rhombohedral Sb2 Sn1 Te4 (0001) (space group R-3m), Te-terminated, with Sb beneath, from the bulk band edges / HSE06 / ionization energy: 4.67 eV
2H-YCuO2 (space group P63/mmc), (10-10) surface, ending in CuO2 over 2 Y, from the bulk band edges / r2SCAN / ionization energy: 5.10 eV
AgAlTe2 (space group I-42d), (102) surface, ending in Te over Ag2Al2Te2, from the bulk band edges / r2SCAN+rVV10 / ionization energy: 5.40 eV
cubic CaTiO3 (space group Pm-3m), (210) surface, ending in half a plane of CaO over TiO2, from the bulk band edges / HSE06 / ionization energy: 6.84 eV